Computed values

With DFT (PBEsol), we obtain for SnRbCsI$_2$Br$_4$ (I-4m2, tetragonal) a theoretical bandgap of 0.57 eV.
With DFT (r2SCAN), we obtain for the (100) facet of SrPd$_2$Ge$_2$ (strontium palladium germanide) (I4/mmm, tetragonal) (6.5 Å thick) (remark: doubtful: it includes the strain energy of another functional's geometry) a surface energy γ of 0.98 J m⁻².
Calculations on the (10-10) surface of CrGeTe2 (P-3m1) (3.6 Å film) with DFT-LDA (remark: doubtful: it includes the strain energy of another functional's geometry) yield a surface energy γ of 0.61 J m⁻².
Calculations on MgCdHgTe$_3$ (magnesium cadmium mercury telluride) (Imm2, orthorhombic) with DFT (r2SCAN) yield a unit-cell parameter a of 4.636 angstrom, a b of 4.636 angstrom and a length of lattice vector c of 19.45 angstrom.
Calculations on a two-dimensional (2D) nanosheet of SbTaSe$_4$ (Cm, monoclinic) (2L) with DFT (r2SCAN) yield a density of states within about 0.2 eV of the Fermi energy of 0.273 states/eV per atom.
With DFT-LDA, we obtain for a sheet of AuBr (P42/ncm) (2 layers) a valence band maximum below the vacuum level of 5.54 eV.
With DFT (PBEsol), we obtain for the (11-20) surface of InAlCO (P3m1) (5.1 Å film) a density of states within about 0.2 eV of the Fermi energy of 0.327 states/eV per atom.
With DFT (r2SCAN), we obtain for intermetallic In$_6$Al (C2/m, monoclinic) a density of states within about 0.4 eV of the Fermi energy of 0.420 states/eV per atom.